{"formula": "Pd2NiF8", "sg": "C2/m, No. 12", "case": "(100) face, 8.9-Å-thick slab", "xc": "DFT (PBEsol)", "remark": "not the ground state; doubtful", "magnetization M [μB/atom]": 0.1}
{"formula": "Mn8N", "case": "(111) thin film, with a thickness of about 8 Å", "xc": "HSE12", "magnetization M [μB/atom]": 3.1}
{"formula": "CoCuAl5", "sg": "R3m", "xc": "optPBE-vdW", "magnetization M [μB/atom]": 0.1}
{"formula": "V2Cr2GaSe8", "sg": "Imm2, No. 44", "xc": "DFT (r2SCAN)", "magnetization M [μB/atom]": 0.7}
{"formula": "MnIr2Al4", "sg": "R-3m, No. 166", "case": "(0001) face, 6.7-Å-thick slab", "xc": "DFT (r2SCAN)", "remark": "doubtful", "magnetization M [μB/atom]": 0.4}
{"formula": "MnFeCoNi", "sg": "I-4m2, No. 119", "case": "(100) face, 3.5-Å-thick slab", "xc": "DFT (PBEsol)", "magnetization M [μB/atom]": 2.3}
{"formula": "Ni2Pd2Cu", "sg": "Cmcm, No. 63", "xc": "optB86b-vdW", "magnetization M [μB/atom]": 0.3}
{"formula": "TiTaCo2Ni4", "sg": "Pmm2, No. 25", "xc": "DFT (r2SCAN)", "magnetization M [μB/atom]": 0.3}
{"formula": "Ni7Ru", "sg": "P-6m2, No. 187", "xc": "DFT (r2SCAN)", "magnetization M [μB/atom]": 0.8}
{"formula": "NiSiO3", "sg": "C2/c", "case": "(001) surface, 7.3 Å film", "xc": "hybrid DFT (HSE06)", "magnetization M [μB/atom]": 0.4}
{"formula": "RbMnVBr6", "sg": "P312, No. 149", "case": "(11-20) face, 6.7-Å-thick slab", "xc": "hybrid DFT (HSE06)", "magnetization M [μB/atom]": 0.8}
{"formula": "Fe4IrAl5", "sg": "P4/mmm, No. 123", "case": "(110) face, 8.2-Å-thick slab", "xc": "HISS", "magnetization M [μB/atom]": 1.0}
{"formula": "GdCuO3", "sg": "Pnma, No. 62", "case": "(100) face, 9.4-Å-thick slab", "xc": "hybrid DFT (HSE06)", "magnetization M [μB/atom]": 1.4}
{"formula": "Pt2NiAg", "sg": "R-3m, No. 166", "xc": "r2SCAN+rVV10", "magnetization M [μB/atom]": 0.4}
{"formula": "In8Se", "case": "(100) thin film, ~11 Å thick, outermost In replaced by Fe", "xc": "HISS", "magnetization M [μB/atom]": 0.7}
{"formula": "VPt7", "sg": "I4/mmm", "case": "(100) surface, 3.9 Å film", "xc": "PBEsol+SOC", "magnetization M [μB/atom]": 0.0}